Calculated properties

We ran r²SCAN on tetragonal InP₂Pd₇Sb₂ in I4/mmm, no. 139 and found that its interband part of Im ε(ω) at a photon energy of 0.5 eV is 67, its interband part of Im ε(ω) at a photon energy of 0.75 eV is 44, its interband part of Im ε(ω) at a photon energy of 1 eV is 42, its interband part of Im ε(ω) at a photon energy of 1.25 eV is 42, its interband part of Im ε(ω) at a photon energy of 1.5 eV is 41 and its interband part of Im ε(ω) at a photon energy of 2 eV is 22.

We ran r²SCAN on FeBe4Al in F-43m and found that its interband part of Im ε(ω) at a photon energy of 3 eV is 15 and its interband part of Im ε(ω) at a photon energy of 5 eV is 15.

When BaAu8Zn4 in I4/mmm is calculated with r²SCAN, the interband part of Im ε(ω) at a photon energy of 3 eV is 5.0 and the interband part of Im ε(ω) at a photon energy of 5 eV is 5.2.

When CsRb2AuO in P4/mmm is calculated with r2SCAN+rVV10, the interband part of Im ε(ω) at a photon energy of 3 eV is 0.85 and the interband part of Im ε(ω) at a photon energy of 5 eV is 5.2.

We ran r²SCAN on monoclinic Cu₂Sb₂Sr in C2/m, no. 12 and found that its interband part of Im ε(ω) at a photon energy of 0.5 eV is 22, its interband part of Im ε(ω) at a photon energy of 0.75 eV is 20, its interband part of Im ε(ω) at a photon energy of 1 eV is 19, its interband part of Im ε(ω) at a photon energy of 1.25 eV is 19, its interband part of Im ε(ω) at a photon energy of 1.5 eV is 19 and its interband part of Im ε(ω) at a photon energy of 2 eV is 20.

When orthorhombic Bi₃Se₄ in Cmmm, no. 65 is calculated with r2SCAN+rVV10, the interband part of Im ε(ω) at a photon energy of 3 eV is 18 and the interband part of Im ε(ω) at a photon energy of 5 eV is 3.7.

We ran r²SCAN on monoclinic Ca₃Ge₈Ir₃ in C2/m, no. 12 and found that its interband part of Im ε(ω) at a photon energy of 0.5 eV is 77, its interband part of Im ε(ω) at a photon energy of 0.75 eV is 56, its interband part of Im ε(ω) at a photon energy of 1 eV is 45, its interband part of Im ε(ω) at a photon energy of 1.25 eV is 37, its interband part of Im ε(ω) at a photon energy of 1.5 eV is 28 and its interband part of Im ε(ω) at a photon energy of 2 eV is 20.

We ran r²SCAN on trigonal C₂Zr₃ in P3̄m1, no. 164 and found that its interband part of Im ε(ω) at a photon energy of 3 eV is 13 and its interband part of Im ε(ω) at a photon energy of 5 eV is 8.6.